Calculated properties

| crystal | symmetry | system | method | remark | result | experiment |
|---|---|---|---|---|---|---|
| zinc-blende indium monophosphide | - | -0.75% uniaxial strain along [110] | RPBE | - | calculated E_g 0.63 eV | unstrained InP (zincblende, F-43m): band gap = 1.34 eV (300 K, direct) |
| monoclinic ordered WSe1.75Te0.25 | Cm, No. 8 | +1.2% biaxial strain in the (100) plane | PBE+D3(BJ) | - | largest Te–ligand distance in the first coordination shell 2.716 Å; strain along the (100) plane normal -0.478 % | - |
| YSc2In2N5 | Imm2 | -0.8% biaxial strain in the (001) plane | PBEsol | doubtful | relative permittivity ε_r (electronic contribution, averaged over directions) 9.478; orientationally averaged refractive index in the long-wavelength limit 3.079 | - |
| trigonal ordered SnS0.2Se1.8 | P3m1, No. 156 | - | PBE+D3(BJ) | - | calculated E_g 0.40 eV | - |